DFT results

[TM] Ba4GeTeI2 (No. 10), neutral barium vacancy (next to 2 Ge, 3 I and 1 Te), 32-site supercell (remark: doubtful: the run may have ended in a false, metastable or unconverged electronic or spin state): M_tot per cell = 0.001 μB, highest spin moment of any atom = 0.041 μB
[DFT (LDA)] CsPbIrH6 (No. 156), neutral cesium vacancy, 72-site supercell: M_tot per cell = 0.955 μB, highest spin moment of any atom = 0.185 μB
[DFT (r2SCAN)] Al7PSb6 (No. 119), zinc-on-aluminum substitution (site 1 of 4), site fraction 1/14 (remark: doubtful): M_tot per cell = 0.333 μB, highest spin moment of any atom = 0.045 μB
[DFT-PBEsol] K2BaThS4 (No. 10), chlorine-on-sulfur substitution (next to 2 Ba, 3 K and 1 Th), site fraction 1/16 (remark: doubtful: the moment doesn't fit the electron count, so bands are partly filled on this k-mesh): M_tot per cell = 0.642 μB, highest spin moment of any atom = 0.045 μB
[r2SCAN+D3(BJ)] Ba3Ta2O8 (No. 166), tungsten-on-tantalum substitution, site fraction 1/4: M_tot per cell = 1 μB, highest spin moment of any atom = 0.412 μB
[DFT (LDA)] KAuCl4 (No. 14), cobalt-on-gold substitution (site 1 of 2), site fraction 1/4: M_tot per cell = 2.005 μB, highest spin moment of any atom = 1.530 μB
[DFT (r2SCAN)] Ru5Co (No. 164), copper-on-cobalt substitution, 25% Cu doping (remark: doubtful): M_tot per cell = 4.931 μB
[DFT (r2SCAN)] Fr2NiO2 (I4/mmm), Cl substituting for O, 1 in 10: M_tot per cell = 9 μB, highest spin moment of any atom = 1.306 μB